First-principles data

We ran ωB97M-V//ωB97X-D3(BJ) on gaseous IrCp(chd) (name: (1,3-cyclohexadiene)(cyclopentadienyl)iridium) (remark: not checked against measurements) and found that its first vertical ionization energy is 7.24 eV and its adiabatic ionization energy is 6.74 eV.
When the reaction Sc(acac)* + 2 F* → Sc vacancy + ScF2(acac)(g) at a top Sc atom (originally bonded to 6 F) on ScF3(100) (6-fold coordinated site) (A = 1.62 nm² per surface cell) is calculated with RPBE//r2SCAN+rVV10 (remark: not checked against measurements; includes a rearrangement of the surface; the vacancy's form may be peculiar to r2SCAN+rVV10), the etch product desorption energy is 3.69 eV.
When La-substituted Al site in an a-Al2O3 stack with Mo(110) electrodes on both sides and 6.2 more O per square nanometre (interface 2, a-Al2O3 side, 9.1 Å from the electrode's surface plane, site bonded to 4 O, 8.9×10¹³ /cm²) is calculated with LAK (remark: one site in one model; the defect moves or rebonds away from this site; includes a wider rearrangement of the stack; not checked against measurements), the formation energy at the electrode's Fermi level (against double hcp La and fcc Al) is 1.45 eV.
We ran CCSD(T)//ωB97X-D3(BJ) on I atom elimination from TaCl2I upon gas-phase electron capture to leave the TaCl2⁻ anion (remark: not checked against measurements; a ground state's spin is unsure) and found that its thermochemical threshold at 0 K is 1.61 eV.
We ran r2SCAN molecular dynamics on the recoil ejection of SiCl3 from the surface of hydrogen-terminated silicon (100)-(2×1) with singly capped dimer atoms, modified by adding 3.4 × 10¹⁴ cm⁻² of HCl (surface-normal impulse toward the vacuum on all of SiCl3, linked to the slab by 1 Si–Si bond, its Si located 1.19 Å below the uppermost atom, 1.18 nm² cell at 0 K) (remark: this method missed its lab check on differences between elements' cohesive energies; the threshold for a recoil of one of its atoms alone could be quite different) and found that its recoil energy threshold is 4.19 eV and its ratio of the threshold recoil energy Tth to the fixed-atom removal energy E_rem is 1.44.
When an isolated neutral Cu–As atom pair (lowest-energy state found, ratio of the interatomic potential to the unscreened nuclear repulsion) is calculated with scalar-relativistic r2SCAN (remark: not checked against measurements), the ratio of the interatomic potential to the unscreened nuclear Coulomb repulsion at 0.25 Å is 0.178, the ratio of the interatomic potential to the unscreened nuclear Coulomb repulsion at 0.3 Å is 0.140, the ratio of the interatomic potential to the unscreened nuclear Coulomb repulsion at 0.35 Å is 0.109, the ratio of the interatomic potential to the unscreened nuclear Coulomb repulsion at 0.4 Å is 0.0846, the ratio of the interatomic potential to the unscreened nuclear Coulomb repulsion at 0.45 Å is 0.0672 and the ratio of the interatomic potential to the unscreened nuclear Coulomb repulsion at 0.5 Å is 0.0545.
We ran r2SCAN+rVV10 on an interstitial Li at the 180° domain wall on (010) in polar orthorhombic (Pca21) Hf0.5Zr0.5O2 (tetragonal distortion in antiphase across a Pbca-like boundary, polar layers not offset, cation planes alternating along the c axis, net charge +1, defect at nonpolar parent coordinates (0, 0, 0.5), 53 Å² of boundary per defect) (remark: not checked against measurements; uncorrected for its images' field, which can attract the wall) and found that its defect–domain-wall binding energy (positive = attractive) is -0.002 eV and its absolute difference in defect energy between the two domains is 0.000 eV.
We ran DFT-r2SCAN on nitrogen at the symmetric [-111] tilt boundary Σ7 (321) of bcc molybdenum (interstitial, 2.69 solute atoms/nm²) and found that its shortest nitrogen-molybdenum distance is 2.06 Å, its net Bader charge of the N solute atom is -1.56 e and its GB expansion along the plane normal, referenced to the clean GB is 0.13 Å.